the •Ge≡O3 defect near the GeO2/Ge(001) interface (3.7 Å into the amorphous GeO2 from interface 2, total charge 0, reaction: Ge-H + HCl → Ge-Cl + H2) was studied in HISS (remark: one path at one site in one model; not checked against measurements), where its energy at the top of the reaction barrier, taking the isolated uncharged passivated site plus HCl in vacuum as zero equals 2.68 eV, its FS energy vs. lone neutral passivated center and HCl(g) equals 0.37 eV and its reaction energy at infinite separation of reactants and products equals 0.11 eV.